DFT results

| Crystal | Space group | Case | Theory | Remark | Activation energy of diffusion at a fixed vacancy concentration [eV] |
|---|---|---|---|---|---|
| ZrC | Fm$\bar{3}$m, No. 225 | Ag diffusion via vacancies, substituting for C, as a complex with a vacant C site | optB86b-vdW on r2SCAN geometries | the same calculation in r2SCAN missed its lab check | 3.23 |
| TiN | Fm$\bar{3}$m, No. 225 | Rh diffusion via vacancies, substituting for N, as a complex with a vacant N site | DFT (r2SCAN) | this method missed its lab check | 3.37 |
| W2C | P-31m | Os migration by the vacancy mechanism, on W's site, paired with a vacancy of W | PBEsol on r2SCAN geometries | the same calculation in r2SCAN missed its lab check | 2.52 |
| Ni$_2$Al$_3$ | P$\bar{3}$m1, No. 164 | Sc diffusion via vacancies, starting from Sc_Ni + V_Ni, lowest-energy pair with Sc moved to the Al site | PBEsol on r2SCAN geometries | the same calculation in r2SCAN missed its lab check; may not be converged with the cell's size; an upper bound | 0.87 |
| WSi2 | I4/mmm | Be migration by the vacancy mechanism, on Si's site, paired with a vacancy of Si | PBEsol on r2SCAN geometries | the same calculation in r2SCAN missed its lab check; may not be converged with the cell's size | 1.05 |
| Ta$_2$C | P$\bar{3}$m1, No. 164 | Ti diffusion via vacancies, substituting for Ta, as a complex with a vacant Ta site | RPBE on r2SCAN geometries | the same calculation in r2SCAN missed its lab check | 3.13 |
| HfC | Fm$\bar{3}$m, No. 225 | Sc diffusion via vacancies, substituting for Hf, as a complex with a vacant Hf site | RPBE on r2SCAN geometries | the same calculation in r2SCAN missed its lab check; a lower path may be missing | 4.77 |
| Ru$_2$Al$_3$ | I4/mmm, No. 139 | Au diffusion via vacancies, starting from Au_Al + V_Al, lowest-energy pair with Au moved to the Ru site | RPBE on r2SCAN geometries | the same calculation in r2SCAN missed its lab check; an upper bound | 0.72 |
| RuSi | Pm$\bar{3}$m, No. 221 | Li diffusion via vacancies, substituting for Ru, as a complex with a vacant Ru site | RPBE on r2SCAN geometries | the same calculation in r2SCAN missed its lab check; an upper bound; sensitive to the numerical settings | 3.33 |
| TaC | Fm-3m | Cd migration by the vacancy mechanism, on Ta's site, paired with a vacancy of Ta | DFT (r2SCAN) | this method missed its lab check; an upper bound | 5.20 |
| NiSi$_2$ | Fm$\bar{3}$m, No. 225 | W diffusion via vacancies, substituting for Ni, as a complex with a vacant Ni site | DFT (r2SCAN) | this method missed its lab check | 3.51 |
| ZrN | Fm$\bar{3}$m, No. 225 | Sb diffusion via vacancies, substituting for Zr, as a complex with a vacant Zr site | DFT (r2SCAN) | this method missed its lab check | 3.43 |
| TiSi$_2$ | Cmcm, No. 63 | Zn diffusion via vacancies, on the Si site, paired with a V_Si, axes a < c < b | PBEsol on r2SCAN geometries | the same calculation in r2SCAN missed its lab check | 0.82 |
| MoN | Pnma, No. 62 | Pt diffusion via vacancies, Mo-site substitution plus Mo vacancy, b < c < a cell convention | RPBE on r2SCAN geometries | the same calculation in r2SCAN missed its lab check; the perfect host can distort, which makes this less sure; a structure wasn't relaxed in its final electronic state | 2.02 |
| RuAl | Pm$\bar{3}$m, No. 221 | Mo diffusion via vacancies, starting from Mo_Ru + V_Ru, lowest-energy pair with Mo moved to the Al site | DFT (r2SCAN) | this method missed its lab check; an upper bound | 2.08 |
| NbSi$_2$ | P6$_2$22, No. 180 | Ta diffusion via vacancies, substituting for Nb, as a complex with a vacant Nb site | DFT (r2SCAN) | this method missed its lab check; an upper bound | 5.04 |
| Ta$_2$AlC | P6$_3$/mmc, No. 194 | Re diffusion via vacancies, substituting for Al, as a complex with a vacant Al site | PBEsol on r2SCAN geometries | the same calculation in r2SCAN missed its lab check | 1.32 |
| RhAl | Pm-3m | Si migration by the vacancy mechanism, starting from Si on Rh's site and a vacancy of Rh, whose lowest pair has Si moved to Al's site | DFT (r2SCAN) | this method missed its lab check; an upper bound | 2.78 |
| Ni$_2$Si | Pnma, No. 62 | K diffusion via vacancies, substitutional on the Ni site, paired with a Ni vacancy, b < a < c setting | optB86b-vdW on r2SCAN geometries | the same calculation in r2SCAN missed its lab check; an upper bound | 1.02 |
| TaSi$_2$ | P6$_2$22, No. 180 | Zr diffusion via vacancies, substituting for Ta, as a complex with a vacant Ta site | PBEsol on r2SCAN geometries | the same calculation in r2SCAN missed its lab check; an upper bound | 5.55 |
| TiSi | Pnma | Ag migration by the vacancy mechanism, on Ti's site, paired with a vacancy of Ti, axes b < c < a | RPBE on r2SCAN geometries | the same calculation in r2SCAN missed its lab check | 2.69 |
| IrO2 | P42/mnm | Ta migration by the vacancy mechanism, on Ir's site, paired with a vacancy of Ir | PBEsol on r2SCAN geometries | the same calculation in r2SCAN missed its lab check; a lower path may be missing | 4.35 |
| TaN | P$\bar{6}$m2, No. 187 | Zn diffusion via vacancies, substituting for N, as a complex with a vacant N site | optB86b-vdW on r2SCAN geometries | the same calculation in r2SCAN missed its lab check; may not be converged with the cell's size | 2.53 |
| IrAl | Pm$\bar{3}$m, No. 221 | Zn diffusion via vacancies, substituting for Ir, as a complex with a vacant Ir site | PBEsol on r2SCAN geometries | the same calculation in r2SCAN missed its lab check; an upper bound | 4.62 |